Computed values

When a nearest-neighbor P$_{Si}$–C$_{N}$ pair in β-Si$_{3}$N$_{4}$ (charge -1, spin 1/2, on the N site with 3 Si at a mean 1.74 Å, about Cs symmetry, nucleus: P with 1 C at 1.71 Å and 3 N at 1.73 to 1.82 Å, part of the defect and with the most spin) is calculated with hybrid DFT (HSE06) (remark: this charge is never the stable one; the isotropic part lacks core polarization), the ³¹P isotropic hyperfine interaction a$_{iso}$ is 2885 MHz and the b(³¹P) (A∥ = a + 2b) is 112 MHz. We ran PBEsol on HSE06 geometries on a nearest-neighbor V$_{P}$–V$_{Ga}$ pair in GaP (charge +1, spin 1/2, about Cs symmetry, nucleus: P with 4 Ga at 2.36 to 2.38 Å, 3.86 Å from the atom with the most spin, mean of 2 alike) (remark: the isotropic part lacks core polarization; in a test radical the isotropic part was over 25% off the all-electron value) and found that its ³¹P isotropic hyperfine interaction a$_{iso}$ is 27.9 MHz and its b(³¹P) (A∥ = a + 2b) is 17.3 MHz. We ran r²SCAN on HSE06 geometries on O$_{P}$ in InP (charge 0, spin 1/2, about Td symmetry, nucleus: P with 4 In at 2.56 Å, 10.22 Å from the atom with the most spin, mean of 4 alike) (remark: the isotropic part lacks core polarization) and found that its ³¹P isotropic hyperfine interaction a$_{iso}$ is 4.40 MHz and its b(³¹P) (A∥ = a + 2b) is 0.08 MHz. When P on O's site in α-quartz SiO2 in P3221 (charge 0, spin 1/2, about C1 symmetry, nucleus: P with 2 Si at 2.16 to 2.17 Å, part of the defect and with the most spin) is calculated with DD-PBE0 on HSE06 geometries (remark: the isotropic part lacks core polarization), the ³¹P isotropic hyperfine interaction a$_{iso}$ is 160 MHz and the b(³¹P) (A∥ = a + 2b) is 284 MHz.